* Er3Cu4Si4 (Immm): r2SCAN mean interband ε2 from 800 to 2500 nm 19
* Ti2RhGa (Cmmm): r2SCAN mean interband ε2 from 800 to 2500 nm 35